{"formula": "Au1 Cu1 S3 Se1", "sg": "P2_1/m", "case": "(001) face, 15.3 Å film", "xc": "r²SCAN+rVV10", "ionisation energy [eV]": 5.1}
{"formula": "MgCd4S3Te2", "sg": "I-4m2", "case": "(100) surface, 6.5 Å film", "xc": "r²SCAN", "ionisation energy [eV]": 5.5}
{"formula": "SnGe2Se2Te", "sg": "Cmc21", "case": "(010) surface, 9.1 Å film", "xc": "r²SCAN", "ionisation energy [eV]": 4.6}
{"formula": "indium gallium arsenide (InGaAs2)", "sg": "P-4m2", "case": "(100) face, 14.5 Å film", "xc": "GGA-PBEsol", "ionisation energy [eV]": 4.8}
{"formula": "Ga3NP2", "sg": "I-4m2", "case": "(100) surface, 7.3 Å film", "xc": "HSEsol", "ionisation energy [eV]": 5.5}
{"formula": "calcium magnesium antimonide (CaMgSb2)", "case": "(100) thin film, about 9 Å thick ({100} on the underlying tetragonal axes), with Zn for the outermost Mg", "xc": "HISS", "ionisation energy [eV]": 4.6}
{"formula": "HgAsP", "case": "(11-20) film, about 9 Å thick (on the ordered crystal's own axes), with N for the outermost P", "xc": "HSE12s", "ionisation energy [eV]": 5.1}
{"formula": "Gd2S3-type Sc2O3", "case": "(100) face, 5.6 Å film", "xc": "GGA-PBEsol", "ionisation energy [eV]": 6.8}
{"formula": "B1 Se1", "sg": "Fmm2", "case": "2D slab, 2 layers", "xc": "v2-sregTM", "remark": "doubtful: the result may owe much to the strain of another method's geometry", "ionisation energy [eV]": 5.5}
{"formula": "scandium indium nitride (Sc2InN3)", "sg": "Cmcm", "case": "(001) face, 6.8 Å film", "xc": "r²SCAN", "ionisation energy [eV]": 4.3}
{"formula": "Al1 As1 S1 Zn1", "sg": "R3m", "case": "(11-20) face, 7.8 Å film", "xc": "LDA", "ionisation energy [eV]": 5.7}
{"formula": "cesium potassium sulfide (CsKS)", "sg": "P4/nmm", "case": "(100) face, 12.6 Å film", "xc": "r²SCAN", "ionisation energy [eV]": 3.1}
{"formula": "As4 Si2 Sr3", "sg": "C2/c", "case": "(001) face, 12.4 Å film", "xc": "LDA", "ionisation energy [eV]": 4.2}
{"formula": "S2 Se1 Te1 W2", "sg": "Cm", "case": "2D slab, 1 layer", "xc": "r²SCAN+D3(BJ)", "remark": "doubtful", "ionisation energy [eV]": 5.6}
{"formula": "yttrium tungsten nitride (YWN3)", "sg": "C2/m", "case": "(010) face, 5.3 Å film", "xc": "HSE", "ionisation energy [eV]": 5.7}
{"formula": "potassium copper telluride (KCuTe)", "sg": "P6_3/mmc", "case": "(11-20) face, 6.6 Å film", "xc": "GGA-PBEsol", "ionisation energy [eV]": 4.3}